DFT results

rev-vdW-DF2//r2SCAN+rVV10 run on PMe3 adsorbed on α-cristobalite SiO2(101) with 4.9 single silanols per nm², coverage 0.61 per nm², intact (remark: the same calculation in r2SCAN+rVV10 missed its lab check) finished: adsorption energy E_ads (negative = exothermic) = -0.65 eV
RPBE-D3//r2SCAN+rVV10 run on pyridine adsorbed on Si(100)-(2×1), with one NH2 and one H on each dimer, and every NH2 on the same side of the row, coverage 0.85 per nm², intact (remark: not checked against measurements) finished: adsorption energy E_ads (negative = exothermic) = -0.49 eV